Simulation summary

[HSE06-D3(BJ)//r²SCAN+rVV10] α-cristobalite SiO2(101) with 4.9 single silanols per nm², etch step (*CH2)(*O)2SiF + H(g) → (*CH2)(*O)SiHF + *O• (H• breaking the Si-O back bond, from the Si side; CH2 in place of one of the site's O neighbours), 1.63 nm² cell (remark: the saddle may be that of another motion): theoretical Eg of the thin slab at the TS, surface states included = 2.97 eV
[G0W0@ωB97X-D3(BJ)//ωB97X-D3(BJ)] gaseous SnH2I2, name: dihydridodiiodotin (remark: not checked against measurements): negative of the energy of occupied level 2 relative to vacuum, counted from the highest, degenerate levels grouped = 10.1 eV, negative of the energy of occupied level 3 relative to vacuum, counted from the highest, degenerate levels grouped = 11.6 eV, negative of the energy of occupied level 4 relative to vacuum, counted from the highest, degenerate levels grouped = 12.0 eV, negative of the energy of occupied level 5 relative to vacuum, counted from the highest, degenerate levels grouped = 12.9 eV, negative of the energy of occupied level 6 relative to vacuum, counted from the highest, degenerate levels grouped = 17.0 eV, negative of the energy of occupied level 7 relative to vacuum, counted from the highest, degenerate levels grouped = 21.1 eV
[optB88-vdW//rev-vdW-DF2] formation of SiHI2* and H* from SiH2I2* on the Ni/Si-terminated NiSi(111) slab with PF3 preadsorbed at a surface density of 2.6 nm⁻², 1.16 nm² cell (remark: the same calculation in rev-vdW-DF2 missed its lab check on clean surfaces' barriers; an adsorbed state may be short-lived; the barrier may be too high, as the path starts above the reactants' lowest state; the layer rearranges into a higher form than its reference, and a lower one may exist): Ea,rev (from separately adsorbed products) = 2.00 eV
[HISS] V_As defect in the vicinity of the interface between Al2O3 and the Ga-terminated (001) surface of GaAs, 1.7 Å into the GaAs from interface 1, the upper cation-terminated (001) face of GaAs against Al2O3 (remark: one site in one model; shallow levels aren't counted; the defect moves or rebonds away from this site; includes a wider rearrangement of the stack): stable charge state at the VBM of GaAs = 3 e, q (EF at GaAs CBM) = -3 e
[DFT (LDA)] bilayer of GaSe-type GaInS2 (S-Ga-In-S from the bottom) on SnS2 in AbC BccB stacking, sites lettered from the bottom, anions in capitals, strained to a common lattice (remark: not checked against measurements): energy relative to AbC AbbA stacking = 1.97 meV per unit cell, interlayer gap Δz between the interfacial atomic planes = 2.898 Å, change in electrostatic potential from the bottom vacuum to the top vacuum = -321.1 mV, rigid-layer shear (C) mode frequency = 18.5 cm⁻¹, interlayer breathing mode of rigid layers = 32.7 cm⁻¹
[r²SCAN+rVV10] β-ZrF4(100) with one added ZrF4 unit, reaction Zr* + 4 F* + CH3CN(g) → ZrF4(CH3CN)(g) at the added Zr atom (originally bonded to 6 F), 1.54 nm² cell (remark: not checked against measurements): overall energy of reaction per atom etched = 1.23 eV
[DFT-PBEsol] a 3-atom Nb cluster on W(110), with half a layer of O in threefold hollows (2×1), lowest form found, including any reaction with the surface (remark: the same calculation in r2SCAN+rVV10 missed its lab check; it reacts with the surface, and a lower structure may well be missing): per-atom dissociation energy of the supported cluster into isolated adatoms = 1.02 eV, E_form per atom (vs. bulk metal) = 0.20 eV
[r²SCAN ΔSCF on r²SCAN+rVV10 geometries] beta-Si3N4 (0001) (clean surface), F atom (in F4Mo; bonded to Mo; F-Mo 1.83 Å; one of 2 alike) of reacted MoF6 (split into F3Mo (on N) and 3 × F (on Si)), coverage 0.67 per nm² (remark: not checked against measurements; the surface is metastable, as it has a lower form; other products may be lower): ΔBE_initial(F 1s) vs. F bonded to Mo in MoF6(g) = -0.17 eV
[G0W0@ωB97X-D3(BJ)//ωB97X-D3(BJ)] gaseous Ge(dmamp), name: (1-dimethylamino-2-methyl-2-propoxo)germanium (remark: not checked against measurements): negative of the energy of occupied level 1 relative to vacuum, counted from the highest, degenerate levels grouped = 5.5 eV, negative of the energy of occupied level 2 relative to vacuum, counted from the highest, degenerate levels grouped = 8.9 eV, negative of the energy of occupied level 3 relative to vacuum, counted from the highest, degenerate levels grouped = 9.3 eV, negative of the energy of occupied level 4 relative to vacuum, counted from the highest, degenerate levels grouped = 9.5 eV, negative of the energy of occupied level 5 relative to vacuum, counted from the highest, degenerate levels grouped = 9.8 eV, negative of the energy of occupied level 6 relative to vacuum, counted from the highest, degenerate levels grouped = 10.3 eV
[all-electron r²SCAN ΔSCF on r²SCAN+rVV10 geometries] gaseous butanethiol (BuSH), S atom (bonded to H and C), isolated molecule: shift in S 2p3/2 core ionisation energy relative to sulfur attached to 2 H in H2S gas = -1.15 eV
[DFT (r2SCAN)] amorphous indium zinc oxide with an atomic In:Zn ratio of 2:1, Zn atom (neighbours O at 1.83, 1.85 and 2.01 Å; nearest metal In at 2.82 Å; 3.11 Å from the defect) at interstitial H (charge +1; as a hydroxyl; nearest metals Zn at 2.5 Å, In at 2.6 Å, In at 2.7 Å, In at 3.1 Å and Zn at 3.1 Å) (remark: not checked against measurements; a learned potential made the glass; includes a lasting rearrangement of the glass; without the cell's charged background, about 0.2 eV higher per unit of positive charge; with the core hole its sign may differ): Zn 1s BE shift (initial state only) vs. mean Zn BE of the defect-free film = 0.93 eV, initial-state chemical shift of the Zn 1s XPS binding energy from the same atom's defect-free value = 0.67 eV
[DFT (r2SCAN)] near-interface V_O–H defect in the Al2O3/GaN(0001) stack, 1.1 Å into the amorphous Al2O3 from interface 2, the N face, (000-1), of GaN against Al2O3 (remark: one site in one model; shallow levels aren't counted; the passivant doesn't stay bonded at the defect; the defect moves or rebonds away from this site; includes a wider rearrangement of the stack; its depth differs with its charge): stable charge state at the VBM of GaN = 3 e, q (EF at GaN CBM) = 1 e
[RPBE//rev-vdW-DF2] the reaction 5 MoCl4(g) + 29/3 SiH3N(CH3)2(g) → Mo5Si3(s) + 20/3 SiHCl3(g) + 29/3 CH3NCH2(g) + 16 H2(g) (remark: this method missed its lab check, putting depositions too far uphill): reaction energy from total electronic energies = -2.41 eV, free energy change of the reaction at 200 °C, 1 bar of each gas = -14.03 eV, free energy change of the reaction at 300 °C, 1 bar of each gas = -16.02 eV, free energy change of the reaction at 400 °C, 1 bar of each gas = -18.04 eV
[r²SCAN+rVV10 on rev-vdW-DF2 geometries] clean wz-ZnO(10-10) surface, ordered monolayer of the phosphonic acid C10H6F17O3P (R-PO(OH)2 → RPO3H* + H*, R = 1H,1H,2H,2H-perfluorodecyl, H* on a surface anion), 2.39 molecules per nm², 2 per cell (remark: this kind of calculation missed its lab check; such changes were mostly too negative): Φ_coated − Φ_uncoated (step in E_vac at zero band bending) = 0.28 eV
[DFT (r2SCAN)] amorphous indium gallium oxide with an atomic In:Ga ratio of 1:2, Ga atom (bonded to 5 O; 3.96 Å from the defect) at interstitial H (charge -1; as a hydroxyl; nearest metals Ga at 2.5 Å, In at 2.7 Å, Ga at 2.8 Å, Ga at 3.0 Å and In at 3.1 Å) (remark: such values missed their lab check; a learned potential made the glass; metals trap two of the electrons, and in HSE06 such forms are almost never as stable as charge +1): C_Q(⁷¹Ga) = -32.8 MHz, EFG asymmetry parameter η = 0.19
[LDA on r²SCAN+rVV10 geometries] orthorhombic (Pca2_1) Hf0.5Zr0.5O2(001) ferroelectric capacitor with Al(110) electrodes at zero bias, 8 cation planes thick, ordered alloy, fcc Al strained to fit the film, abrupt single-domain model, polarization counted from cubic fluorite (remark: the same calculation in r2SCAN+rVV10 missed its lab check; the electrode is strained by up to 6.9%; an electrode reconstructed; includes any change in the interface's bonding): change in electron Schottky barrier height on polarization reversal (P away from minus toward the electrode) = -0.42 eV
[BEEF-vdW on rev-vdW-DF2 geometries] clean Ta(110), ordered monolayer of the phosphonic acid C11H23O3P (R-PO(OH)2 → RPO3H* + ½ H2, R = undec-10-enyl) (remark: this kind of calculation missed its lab check): SAM packing density with the lowest energy per adsorbate (3.72 vs 4.35 vs 5.21) = 4.35 molecules/nm²
[DD-r²SCAN] zirconium silicate (space group I41/amd), La incorporated on the Zr sublattice (La(Zr)), net spin 2 μB at charge +1 and 1 μB at charge 0 (remark: such values missed their lab check): vertical luminescence energy for conduction-band electron capture, initial defect charge +1 = 5.52 eV, vertical hole photoionization energy of the defect in charge state +1 = 2.16 eV
[hybrid DFT (HSE06)] theta-alumina, Mg–Ga complex (Mg(Al)–Ga(Al)), charge +1, spin 1, on the Al site with 4 O at a mean 1.77 Å and the Al site with 6 O at a mean 1.93 Å, about C1 symmetry, nucleus: O with 2 Al at 1.83 to 1.97 Å and 1 Mg at 2.10 Å, 3.18 Å from the atom with the most spin: local p-channel spin population (PAW-sphere projection) = 0.646 electrons
[RPBE on r²SCAN geometries] HfB2 (space group P6/mmm), interstitial Si (remark: not checked against measurements; may not be converged with the cell's size; it pushes an atom of B off its site): solution energy of Si relative to bulk Si = 8.13 eV
[rev-vdW-DF2] clean Cu(100), ordered monolayer of the sulfonic acid C6H6O3S (R-SO3H → RSO3* + ½ H2, R = phenyl), 3.94 molecules per nm², 2 per cell: mean number of adsorbate–substrate bonds = 4 per molecule, avg. bond length, adsorbate O to substrate Cu = 2.20 Å
[ωB97X-D3(BJ)] transition state of the gas-phase protolysis MoO2F2 + (CH3)2NNH2 → MoO2(CH3N(CH3)NH)F + HF, singlet path: imaginary frequency magnitude = 620 cm⁻¹, Σq_Hirshfeld (atoms of reactant 1) = -0.26 e
[transition-state theory on RPBE with r²SCAN+rVV10's prefactor] a single Re adatom on bare TaC(100) (remark: the same calculation in r2SCAN+rVV10 missed its lab check on barriers; functionals disagree on its spin): site-to-site jump frequency per path along the easiest direction at 25 °C = 2.6e+06 s⁻¹, site-to-site jump frequency per path along the easiest direction at 100 °C = 3.2e+07 s⁻¹, site-to-site jump frequency per path along the easiest direction at 250 °C = 5.5e+08 s⁻¹, site-to-site jump frequency per path along the easiest direction at 400 °C = 2.7e+09 s⁻¹
[HSE06-D3(BJ)//r²SCAN+rVV10] bare m-ZrO2(001), etch step *OH + *OH → *O + H2O(g) (H2O forming from OH and a neighbouring OH; once the site has reacted with 2 HF), 1.07 nm² cell (remark: not checked against measurements; other bonds change too; the initial surface may have a lower form; the surface is metastable, as it has a lower form): reaction energy (to the separated products, at the best site found) = 1.98 eV